Computed values

Q: What does r²SCAN give for Cd6Ga7Nb3O24 (R-3c, No. 167)?
A: The theoretical Kane parameter Ep for the transition across the lowest direct bandgap is 0.00 eV.

Task: estimate the r²SCAN result for KSbO2 (C2/c) (gap: HSE06, wavelength: 589, thickness: 500).
Answer: theoretical Kane parameter Ep for the transition across the lowest direct bandgap 0.00 eV

Task: estimate the r²SCAN result for K4TaSe4F (P-43m, No. 215).
Answer: theoretical Kane parameter Ep for the transition across the lowest direct bandgap 1.27 eV

Q: What does r²SCAN give for Hg6(B3O6)(BO3) (R3, No. 146)?
A: The theoretical Kane parameter Ep for the transition across the lowest direct bandgap is 1.08 eV.

Q: What does r2SCAN+rVV10 give for AgI3 (C2, No. 5)?
A: The theoretical Kane parameter Ep for the transition across the lowest direct bandgap is 0.47 eV.

Task: estimate the r2SCAN+rVV10 result for KAuCl3 (C2/m, No. 12).
Answer: theoretical Kane parameter Ep for the transition across the lowest direct bandgap 1.86 eV

Task: estimate the r2SCAN+rVV10 result for CsNbS3 (P63mc, No. 186).
Answer: theoretical Kane parameter Ep for the transition across the lowest direct bandgap 0.00 eV

Q: What does r2SCAN+rVV10 give for InSb2S4Cl (C2/m)?
A: The theoretical Kane parameter Ep for the transition across the lowest direct bandgap is 0.06 eV.

Task: estimate the r2SCAN+rVV10 result for PdICl (P21/c).
Answer: theoretical Kane parameter Ep for the transition across the lowest direct bandgap 0.55 eV

Task: estimate the r²SCAN result for GaSi2As (R3m, No. 160).
Answer: theoretical Kane parameter Ep for the transition across the lowest direct bandgap 1.46 eV

Q: What does r2SCAN+rVV10 give for W3P2Se6F6 (P321, No. 150)?
A: The theoretical Kane parameter Ep for the transition across the lowest direct bandgap is 3.23 eV.

Task: estimate the r²SCAN result for AsO2 (C2/c).
Answer: theoretical Kane parameter Ep for the transition across the lowest direct bandgap 0.12 eV

Task: estimate the r²SCAN result for ScAlCO (R-3m, No. 166) (gap: HSE06, wavelength: 589, thickness: 500).
Answer: theoretical Kane parameter Ep for the transition across the lowest direct bandgap 0.07 eV

Q: What does r2SCAN+rVV10 give for NaCuS (P-6m2, No. 187)?
A: The theoretical Kane parameter Ep for the transition across the lowest direct bandgap is 3.16 eV.

Task: estimate the r²SCAN result for FeOCl-type ZrNI.
Answer: theoretical Kane parameter Ep for the transition across the lowest direct bandgap 0.54 eV and theoretical energy of the absorption threshold above the fundamental gap 0.30 eV

Task: estimate the r2SCAN+rVV10 result for GaSe (C2/m).
Answer: theoretical Kane parameter Ep for the transition across the lowest direct bandgap 1.87 eV

Task: estimate the r²SCAN result for Li3Cu2In5O10 (R-3m, No. 166).
Answer: theoretical Kane parameter Ep for the transition across the lowest direct bandgap 0.00 eV

Q: What does r²SCAN give for YPTe (Pnma, No. 62) (gap: HSE06, wavelength: 1550, thickness: 500)?
A: The theoretical Kane parameter Ep for the transition across the lowest direct bandgap is 0.03 eV.

Q: What does r²SCAN give for T2-MgAl2C2?
A: The theoretical Kane parameter Ep for the transition across the lowest direct bandgap is 3.24 eV.

Task: estimate the r2SCAN+rVV10 result for Zn2NCl (Pna21, No. 33).
Answer: theoretical Kane parameter Ep for the transition across the lowest direct bandgap 3.07 eV

Task: estimate the r2SCAN+rVV10 result for alpha-K2Te2.
Answer: theoretical Kane parameter Ep for the transition across the lowest direct bandgap 0.05 eV

Task: estimate the r²SCAN result for K2TeI4 (P4/mmm, No. 123).
Answer: theoretical Kane parameter Ep for the transition across the lowest direct bandgap 0.00 eV

Q: What does r2SCAN+rVV10 give for SnAsI (P3m1, No. 156)?
A: The theoretical Kane parameter Ep for the transition across the lowest direct bandgap is 2.61 eV and the theoretical energy of the absorption threshold above the fundamental gap is 0.10 eV.

Task: estimate the r²SCAN result for Sc2(CN2)3 (C2/m) (gap: HSE06, wavelength: 589, thickness: 500).
Answer: theoretical Kane parameter Ep for the transition across the lowest direct bandgap 0.59 eV